PET-OMat-S (machine-learned potential) predicts that Pb<sub>3</sub>Ge<sub>3</sub>WO<sub>12</sub> (R3) (+2% biaxial strain in the (0001) plane) has a strain energy of 2.015 meV/atom and a mean in-plane stress σ<sub>∥</sub> (positive = tensile) of 0.845 GPa.

PBEsol predicts that AgInBi (Imm2) (+1% uniaxial strain along [010]) (remark: doubtful) has a strain energy of 0.199 meV/atom.

PBE gives BaCaTi2O6 (P4/mmm) (-0.8% uniaxial strain along [110]) a strain energy of 0.728 meV/atom and a uniaxial tensile stress (negative in compression) of -2.174 GPa.

PET-OMat-S (machine-learned potential) predicts that IrMn (C2/m) (-0.75% biaxial strain in the (001) plane) has a strain energy of 0.875 meV/atom and a mean in-plane stress σ<sub>∥</sub> (positive = tensile) of -0.497 GPa.

PBEsol gives wurtzite boron nitride (-2% uniaxial strain along [11-20]) a strain energy of 7.164 meV/atom and a uniaxial tensile stress (negative in compression) of -19.53 GPa.

MACE-MPA-0+D3(BJ) (machine-learned potential) predicts that Hf2TiSnS8 (Cm) (-3% biaxial strain in the (100) plane) has a strain energy of 21.50 meV/atom and a mean in-plane stress σ<sub>∥</sub> (positive = tensile) of -5.682 GPa.

SevenNet-0 (machine-learned potential) gives MgCoNi2C (P4/mmm) (+4.5% shear strain between [100] and [001]) a strain energy of 1.557 meV/atom and a shear stress of 1.021 GPa.

PET-OMAD-S (machine-learned potential) predicts that PbSiGe<sub>2</sub> (R3m) (-1% biaxial strain in the (11-20) plane) has a strain energy of 1.326 meV/atom and a mean in-plane stress σ<sub>∥</sub> (positive = tensile) of -0.860 GPa.

PBE gives MgZn<sub>4</sub>O<sub>5</sub> (R3m) (-2.25% biaxial strain in the (0001) plane, other dimensions held) a strain energy of 13.85 meV/atom and a mean in-plane stress σ<sub>∥</sub> (positive = tensile) of -7.341 GPa.

LDA predicts that GaAlAsBi (I2<sub>1</sub>2<sub>1</sub>2<sub>1</sub>) (+2% biaxial strain in the (001) plane) has a strain energy of 5.443 meV/atom and a mean in-plane stress σ<sub>∥</sub> (positive = tensile) of 1.643 GPa.

MACE-MPA-0 (machine-learned potential) predicts that SiGe (Pmma) (+2% biaxial strain in the (010) plane) has a strain energy of 8.671 meV/atom and a mean in-plane stress σ<sub>∥</sub> (positive = tensile) of 3.105 GPa.

PBE gives Sc3InN4 (C2/m) (-1.5% biaxial strain in the (001) plane, other dimensions held) (remark: doubtful) a strain energy of 8.337 meV/atom.